r2SCAN+SOC gives Pb2FeTaO6 (lead ferrotantalate) (P4/mmm) ((110) biaxial strain, ε = -2.4%) (remark: not the ground state) a magnetic moment of 0.48 μB/atom.
PBEsol gives RuFeK2O6 (R3m) (uniaxial [0001] strain of -1.5%, laterally clamped) a magnetic moment of 0.13 μB/atom.
LDA predicts that Sn3V2Se10 (P-3m1) (at 2 GPa) has a magnetic moment of 0.15 μB/atom.
PBEsol gives Fe2NbSr3O9 (P-3m1) a magnetic moment of 0.45 μB/atom.
PBEsol+SOC predicts that D03 triiron aluminide (under uniaxial strain of -2.4% in the [111] direction) has a magnetic moment of 1.42 μB/atom. Measurements on unstrained Fe3Al (Fm-3m) find a saturation moment per atom of 1.3 μB.
PBEsol predicts that NiLi2CuO4 (P2/m) has a magnetic moment of 0.26 μB/atom.
optB88-vdW predicts that MnPt4Fe5 (P4/m) has a magnetic moment of 1.83 μB/atom.
N12 gives V2MnPbK2O8 (P-3m1) a magnetic moment of 0.36 μB/atom.
r²SCAN predicts that Cu2Au9Mn (P4/mmm) has a magnetic moment of 0.38 μB/atom.
r²SCAN predicts that AlCo3WZr2Ge2 (Pm) has a magnetic moment of 0.20 μB/atom.
mBEEF predicts that UGeSe (I4/mmm) (under uniaxial strain of +0.5% in the [001] direction) has a magnetic moment of 0.71 μB/atom.
LDA gives Zn5Cu4Mn (P4/mmm) a magnetic moment of 0.23 μB/atom.
r²SCAN gives MnF3 (manganic fluoride) (Pm-3m) (↑↓↑↓ spin stacking of (110) planes) a magnetic moment of 0.00 μB/atom.
r²SCAN gives Sr2CrTaO6 (P4/mbm) (spins alternating (100) planes) a magnetic moment of 0.00 μB/atom.
rev-vdW-DF2 predicts that ReMoS4 (P-6m2) has a magnetic moment of 0.05 μB/atom.
r²SCAN gives Mn2Fe3Al4 (P-3m1) (at 4 GPa) a magnetic moment of 1.38 μB/atom.